Calculated properties

With hybrid DFT (HSE06), we obtain for Ga2AlNAs2 (I-4m2) (at 2.5 GPa) a volume per atom of 18 Å3/atom.
With SCAN+rVV10, we obtain for Ni3In2Ge (P6/mmm) (using the Ni3In2Sn cell parameters) a net spin moment of 0.1 Bohr magnetons per atom.
With MACE-MPA-0 (machine-learned potential), we obtain for B2 rhodium aluminide (remark: without LO-TO splitting) a maximum zone-center phonon frequency (no LO-TO splitting) of 262 cm^-1.
With PET-OMat-S (machine-learned potential), we obtain for Ti5VNiPd (Pmm2) (ε_biax = +1.5% in the (100) plane) a strain energy per atom of 4.657 meV/atom and a half-trace of the in-plane stress tensor (compression negative) of 3.176 GPa.
With PBEsol+U, we obtain for CrGaNb2O8 (C2/m) (remark: doubtful) a hole effective mass mh* harmonically averaged over directions of 3.374 m_0.
Calculations on NaBHfO4 (I-4) (using the NaBTiO4 cell parameters) with hybrid DFT (HSE06) yield a mean nearest-neighbor separation of 1.644 Å and a mean bond length between the Hf site and its 4 nearest neighbours of 1.936 Å.
With hybrid DFT (HSE06), we obtain for LuTaSe4 (P2/c) a volume per atom of 24 Å3/atom.
With DFT (PBEsol), we obtain for Mg6CdZnS8 (P4/mmm) a heat of formation of -1.3 eV per atom.
Calculations on HfZr2B6 (P6/mmm) with optB86b-vdW yield a volume per atom of 10 Å3/atom.
With PET-MAD-S 1.6 (machine-learned potential), we obtain for KLi2F3 (Immm) (ε_biax = -1.6% in the (010) plane) a strain energy per atom of 1.736 meV/atom and a half-trace of the in-plane stress tensor (compression negative) of -1.575 GPa.
With DFT (r2SCAN), we obtain for NiAuBi3 (P21/m) a cell length a of 7.759 Å, a b of 4.070 Å, a lattice parameter c of 8.000 Å, a crystallographic density Dx of 11.72 g/cm3, a mean nearest-neighbor separation of 2.740 Å and a conventional unit-cell parameter β of 98.20 °.
With DFT (r2SCAN), we obtain for MnInSn (I4mm) a heat of formation of 0.1 eV per atom.
With DFT (PBEsol), we obtain for BaSbO3 (R-3) a lowest q = 0 optical phonon frequency ν_opt (minus sign if imaginary) of 17.88 cm^-1.
With LDA (VWN), we obtain for Er3InC (Pm-3m) (on the lattice of Er3InO) a D(E) averaged from about 0.2 eV below to about 0.2 eV above EF of 7.807 states/eV per atom, a spin polarization near the Fermi level of -89.54 % and a largest local spin magnetic moment μ_spin of 2.616 Bohr magnetons.
With DFT (PBEsol), we obtain for SrSnS2 (P21/m) a volume per atom of 26 Å3/atom.
Calculations on Al3NPAs (Imm2) with DFT (r2SCAN) yield a heat of formation of -0.7 eV per atom.